With r2SCAN+rVV10, we obtain for the reaction Si-O + H2O → Si-OH + H-O of one molecule with one Si-O bond in amorphous Y₂Si₂O₇ network (at one 1.62 Å bond picked for a low transition state, with the attacked Si bonded to 4 O, and the leaving O to 1 Si and 2 Y at angles of 94° and 126° to the bond) (remark: this method missed its lab check on reaction energies; a learned potential made the glass; other bonds change too; the search is unsure in glasses with a metal; the attacked bond doesn't fully break) a free energy of reaction (each gas at 1 bar, 25 °C) of 0.72 eV, a free energy of reaction (each gas at 1 bar, 400 °C) of 1.36 eV and a free energy of reaction (each gas at 1 bar, 900 °C) of 2.19 eV.

Calculations on W on the Hf site in monoclinic HfO₂ (charge +1, spin 1/2, about C1 symmetry, nucleus: Hf with 7 O at 2.03 to 2.23 Å, 3.92 Å from the atom with the most spin) with r2SCAN on HSE06 geometries yield a net spin on the atom (in its Voronoi cell) of 0.006 electrons.

Calculations on one impact of a neutral 25 eV Ar atom on initially clean buckled-dimer Si(100)-p(2×2) with 13.5 F atoms added per nm² (incident along the normal, aimed at a point 0.1 Å from the middle of the widest gap between the top atoms, on a line that passes 1.44 Å from F 0.5 Å below the top and 0.89 Å from Si 3.5 Å below the top, slab at 0 K) with r2SCAN+rVV10 on r2SCAN geometries (remark: not checked against measurements; a longer run might end differently; one trajectory, not a mean) yield a lasting energy change (of the relaxed slab and whatever left it, at rest, over the untouched slab and the free projectile) of 2.46 eV.

Calculations on the gas-phase dissociative electron attachment e⁻ + NsBu2 → CH3CH2CHNCH(CH3)CH2CH3 + CH3⁻ (parent molecule: di-sec-butylaminyl radical) with ωB97M-V//ωB97X-D3(BJ) (remark: not checked against measurements) yield a thermochemical threshold energy at 0 K of 0.77 eV.

Calculations on Ca₃Au intermetallic (Pnma, #62) (r2SCAN structure, axes c < a < b) with HSE06 + Boltzmann transport with a constant mean free path (remark: the same calculation in r2SCAN missed its lab check; a component's sign depends on the scattering that is assumed) yield an ordinary weak-field Hall coefficient at 295 K (negative if electron-like) (field along a) of 1.14 ×10⁻¹⁰ m³/C, an ordinary weak-field Hall coefficient at 295 K (negative if electron-like) (field along b) of 1.71 ×10⁻¹⁰ m³/C, an ordinary weak-field Hall coefficient at 295 K (negative if electron-like) (field along c) of -0.329 ×10⁻¹⁰ m³/C and an ordinary weak-field Hall coefficient at 295 K (negative if electron-like) (averaged over directions) of 0.837 ×10⁻¹⁰ m³/C.

With HSE06 on r2SCAN geometries, we obtain for an O atom (neighbours Ga at 1.90 Å (which has 3 O), Zn at 1.99 Å (4 O), Zn at 2.04 Å (4 O), Zn at 2.13 Å (4 O); 3.44 Å from the defect) at an O vacancy (charge +1; the missing O was bonded to 1 Ga and 3 Zn; nearest metals Ga at 1.9 Å, Zn at 2.5 Å, Zn at 2.6 Å, Zn at 2.7 Å and Ga at 3.6 Å) in amorphous Ga-Zn-O with Ga:Zn = 1:1 (remark: a learned potential made the glass; this form is never the stable one in HSE06) a net s spin on the atom (in its PAW sphere) of 0.009 electrons and a net p spin on the atom (in its PAW sphere) of 0.061 electrons.

With RPBE//rev-vdW-DF2, we obtain for the reaction SiCl₃F(a) → SiCl₂F(a) + Cl(a) on PtSi(011), Si termination, b < a < c axis convention (remark: the reactant is unbound in this method, so this means little) an activation barrier from the adsorbed reactant of 0.66 eV.

With DD-r2SCAN, we obtain for S on O's site next to a vacancy of O in alpha-quartz SiO2 (P3221) (net spin 1 μB at charge +1 and 0 μB at charge 0, in a metastable form at charge +1) (remark: one charge is never the lowest (negative U)) a mass-weighted displacement ΔQ between the charge states (+1/0) of 1.93 amu^½ Å and a largest displacement of an atom between the charge states (+1/0) of 0.13 Å.

Calculations on an In atom (bonded to 4 O; to 5 O without the defect; 2.06 Å from the defect) at an O vacancy (charge 0; the missing O was bonded to 3 In; nearest metals In at 1.7 Å, In at 1.8 Å, In at 2.1 Å, Zn at 3.1 Å and In at 3.2 Å) in amorphous form of InGaZnO₄ with LAK on r2SCAN geometries (remark: such values missed their lab check, which had only other elements; a learned potential made the glass) yield a quadrupole coupling C_Q of ¹¹⁵In of 184 MHz.

With RPBE//rev-vdW-DF2, we obtain for HBr adsorbed on Si-terminated tetragonal WSi2(112) (remark: the same calculation in rev-vdW-DF2 missed its lab check) an adsorption energy (negative if bound) of 0.03 eV.

With rev-vdW-DF2, we obtain for an adlayer of atomic F on Al/Ni-terminated NiAl(110) (0.94 nm² cell) (remark: the surface itself rearranges; at best metastable in rev-vdW-DF2; may be far too high, as forms that rebuild the surface were set aside) a work function (16.0 per nm²) of 5.36 eV and a mean Bader charge per adsorbate (16.0 per nm²) of -0.88 e.

With DFT-r2SCAN, we obtain for B on the Mg site paired with B on the Mg site in magnesium oxide (MgO) (charge 0, C2 symmetry, local vibrational mode: the 3rd highest of 6, shared by the defect's B and B) (remark: its lab check passed, but had no case like this; the structure may be metastable in r2SCAN) a harmonic wavenumber of 827 cm-1 and a harmonic wavenumber (¹⁰B in place of ¹¹B at both of the defect's B) of 850 cm-1.

With LAK, we obtain for calcium platinum silicide (CaPtSi) (P2₁3, #198) (r2SCAN structure) a mean Fermi velocity of 6.35 ×10⁵ m/s.

With r2SCAN+rVV10, we obtain for pseudomorphic Nb on monolayer MoS2 (3 monolayers) a work function of 4.34 eV, a shortest distance from the first layer to substrate S of 2.46 Å, a Bader charge per atom of the first layer of 0.61 e, a magnitude of the top layer's Hirshfeld spin moment per atom of 0.32 μB and a top layer's d-band centre relative to the Fermi level of 0.96 eV.

Calculations on the solution-phase equilibrium C₃H₂O₄²⁻ + [Ca(H₂O)₉]²⁺ ⇌ [Ca(C₃H₂O₄)(H₂O)₇]⁰ + 2 H₂O (solvent: water) (ligand, in any protonation state: malonate) with ωB97M-V/SMD//B3LYP-D4 with no outer waters (remark: this method missed its lab check; the method's mean absolute error on like measurements is 8.1 log units) yield a log10 of the binding constant at 25 °C of 10.4 and a standard Gibbs energy of reaction at 25 °C of -59.2 kJ/mol.

Calculations on RuSn₂ intermetallic (I4/mcm, #140) (r2SCAN structure) with DFT-r2SCAN yield a ballistic conductance per area (across the (001) plane) of 0.603 ×10¹⁵ S/m², a ballistic conductance per area (across the (100) plane) of 0.742 ×10¹⁵ S/m², a ballistic conductance per area (across the (110) plane) of 0.692 ×10¹⁵ S/m², a ballistic conductance per area (across the (101) plane) of 0.670 ×10¹⁵ S/m² and a ballistic conductance per area (across the (111) plane) of 0.668 ×10¹⁵ S/m².

Calculations on a near-interface Ge dangling bond with three Ge back-bonds at GeO₂/Ge(111) (1.0 Å into the Ge from interface 1) with DFT-HSE06 (remark: one site in one model; this method failed its lab check on Si and SiC) yield a vertical level above valence band of Ge (charge 0 to -1) of 0.56 eV, a relaxation energy after the vertical transition (charge 0 to -1) of 0.43 eV, a vertical level above valence band of Ge (charge -1 to 0) of -0.28 eV, a relaxation energy after the vertical transition (charge -1 to 0) of 0.41 eV and a mass-weighted displacement ΔQ between the charge states (0/-1) of 5.2 amu^½ Å.

With RPBE on rescaled PBEsol geometries, we obtain for a free-standing 0.49 nm thick (11-20) film of Co (P63/mmc) (4 atomic layers) (remark: not checked against measurements) an excess energy over the bulk crystal (0 K) of 0.612 eV/atom and an excess energy per nominal surface area (0 K) of 2.22 J/m².

Calculations on a free-standing (001) film of 2 cation layers cut from α-PbO2-type (Pbcn) TiO2 (indexed on a 4.5 × 5.5 × 4.9 Å cell, bare) with r2SCAN+rVV10 (remark: not checked against measurements; the film left that phase as it relaxed, and what it became depends on the search; the k-mesh can miss a band edge) yield an ionisation energy (mean of both faces) of 7.27 eV, an electron affinity (mean of both faces) of 4.41 eV and a calculated band gap (counting any surface states) of 2.86 eV.

With transition-state theory on r2SCAN+rVV10, we obtain for the reaction C6H4N3* + H* → benzotriazole at a full inhibitor layer of benzotriazole (bound by benzotriazole + NH2* → C6H4N3* + NH3; 3.4 per nm²) on amorphous Si3N4 with 4.3 NH2 and 4.3 NH per nm² (1.16 nm² cell) (remark: this method missed its lab check on layers' densities and losses; its edge-sharing tetrahedra may be unusually reactive; one patch of a glass that a learned potential made; the loss may only thin the layer; the products lie above the transition state; the saddle may be that of another motion; the slab has a lower form) a log10 of the net rate per site in s⁻¹, ignoring competing reactions (150 °C) of -28.1, a log10 of the net rate per site in s⁻¹, ignoring competing reactions (250 °C) of -19.4, a log10 of the net rate per site in s⁻¹, ignoring competing reactions (350 °C) of -13.6 and a log10 of the net rate per site in s⁻¹, ignoring competing reactions (450 °C) of -9.5.

With ωB97X-D3(BJ), we obtain for gaseous Y(OH)2 (name: dihydroxoyttrium) a Y-O distance (center to ligand) of 2.004 Å and a O-Y-O angle of 122 degrees.

Calculations on an unsupported 8-cation-layer (110) slab cleaved from ferroelectric o-ZrO₂ (Pca21) (polar axis c, 2×1 cell, bare) with r2SCAN+rVV10 (remark: not checked against measurements) yield a spacing between cation layers 1 and 2 (counted from the surface, mean of both faces) of 1.324 Å, a spacing between cation layers 2 and 3 (counted from the surface, mean of both faces) of 2.216 Å, a spacing between cation layers 3 and 4 (counted from the surface, mean of both faces) of 1.510 Å and a spacing between cation layers 4 and 5 (counted from the surface, mean of both faces) of 2.123 Å.

Calculations on the gas-phase reaction Mg(NEtMe)2 + NH3 → Mg(NH2)(NEtMe) + HNEtMe with CCSD(T)//PBE0-D3(BJ) (remark: not checked against measurements) yield a reaction enthalpy at 298 K of -1.2 kJ/mol.

With DFT-r2SCAN, we obtain for H in an interstitial position in tungsten oxide (WO₃) (P2₁/c, #14) a Bader charge of the H atom (defect charge +1) of 0.64 e.

Calculations on the surface step SiH₃OC(CF₃)(CHC(CF₃)(O))* → SiH₂OC(CF₃)(CHC(CF₃)(O))* + H* on the Ir(111) surface with r2SCAN+rVV10//rev-vdW-DF2 (remark: not checked against measurements; a pose with a barely broken bond is lower) yield a reaction energy (each species adsorbed separately) of -3.84 eV.

With LAK on r2SCAN geometries, we obtain for an In atom (bonded to 6 O at 2.10 to 2.44 Å) in amorphous In-Ga-Zn oxide (In:Ga:Zn = 3:1:1) (defect-free, quenched sample 1) (remark: such values missed their lab check, which had only other elements; a learned potential made the glass) a quadrupole coupling C_Q of ¹¹⁵In of 118 MHz.

With r2SCAN with HSE06 band edges, we obtain for Co on the B site in cubic BN (in the growth that favours it most, with chemical potentials relative to the elements of 0 eV for Co and -1.6 eV for B) (remark: not checked against measurements) a formation energy with Fermi level at valence band top (charge +2) of 3.19 eV, a formation energy with Fermi level at valence band top (charge +1) of 3.80 eV, a formation energy with Fermi level at valence band top (charge 0) of 5.41 eV, a formation energy with Fermi level at valence band top (charge -1) of 8.08 eV, a formation energy with Fermi level at valence band top (charge -2) of 14.00 eV and a formation energy with Fermi level in mid gap of 5.18 eV.

Calculations on Rb₃Au₇ intermetallic (Cmmm, #65) (r2SCAN structure, axes a < c < b) with PBEsol + Boltzmann transport with a constant mean free path (remark: the same calculation in r2SCAN missed its lab check; so anisotropic that a polycrystal's value can lie far from the mean) yield an apparent carrier density from the size of the mean Hall coefficient at 295 K of 6.55 ×10²² cm⁻³ and a Hall mobility at 295 K per nm of mean free path of 0.286 cm²/(V s).

With PBEsol on HSE06 geometries, we obtain for the model's only Zn atom bonded to three O in the amorphous InGa3Zn2O8 in a stack of HfO₂ on InGa₃Zn₂O₈ (both amorphous) (remark: atoms' shifts narrowly missed their lab check; one small model of the interface) an initial-state Zn 2p binding-energy shift (relative to the mean line inside the amorphous InGa3Zn2O8) of 0.14 eV.

Calculations on an isolated pair of neutral Cr and Ir atoms (lowest electronic state found, head-on collision, by centre-of-mass energy) with scalar-relativistic LDA (remark: not checked against measurements; lacks spin-orbit coupling, which matters here) yield a distance of closest approach (at 1 eV) of 1.544 Å, a distance of closest approach (at 3 eV) of 1.502 Å, a distance of closest approach (at 10 eV) of 1.403 Å, a distance of closest approach (at 30 eV) of 1.257 Å and a distance of closest approach (at 100 eV) of 1.051 Å.

Calculations on N on Si's site in free-standing monolayer WSi2N4 with r2SCAN+rVV10 (remark: an unsure charge correction; such values missed their lab check) yield a transition level above valence band (-1/-2) of 1.75 eV, a transition level below conduction band (-1/-2) of 0.49 eV and a transition level relative to the vacuum level (-1/-2) of -3.47 eV.

With ωB97M-V//ωB97X-D3(BJ), we obtain for gaseous VCl2(SH) (name: dichloro(sulfanyl)vanadium) (remark: not checked against measurements) an adiabatic electron affinity of 2.81 eV.